Computed values

RuCuAl$_{4}$ (P4/nbm, #125)
functional: rev-vdW-DF2
density of states N(E) averaged over approximately E$_{F}$ ± 0.4 eV: 0.432 states/eV per atom

SrPt$_{4}$B (P6/mmm, #191), $\mathrm{V_{Pt}}^{×}$ defect (13-fold site), supercell of 36 atoms
functional: r2SCAN
maximum host-atom displacement Δr$_{max}$: 0.175 Å

AgGaSeSO$_{8}$ (Cm, #8)
functional: TASK
conduction-band effective mass: 0.61 m_e

InAl$_{3}$As$_{4}$ (P3m1, #156), (11-20) surface, d$_{slab}$ = 10.2 Å
functional: LDA
remark: doubtful: it includes the strain energy of another functional's geometry
surface energy per unit area: 0.75 J/m2

Rh$_{7}$Ga (Fm-3m, #225)
functional: r2SCAN+D3(BJ)-ATM
density of states N(E) averaged over approximately E$_{F}$ ± 0.4 eV: 0.972 states/eV per atom

Sc$_{5}$Bi (Cmmm, #65), (010) surface, d$_{slab}$ = 7.0 Å
functional: PBEsol
surface energy per unit area: 1.54 J/m2

Pd$_{2}$AuSn$_{4}$ (C2/m, #12), (110) surface, d$_{slab}$ = 3.7 Å
functional: r2SCAN
surface energy per unit area: 0.67 J/m2

Pb2ZrNbO6 (R3m)
functional: r2SCAN
unit cell dimension a: 5.814 Å
c-axis length: 14.43 Å